[r²SCAN+rVV10] Zn3CdSe4 in No. 115: mean on-site force constant Φii of Cd = 99 N/m, mean on-site force constant Φii of Zn = 99 N/m, mean on-site force constant Φii of Se = 138 N/m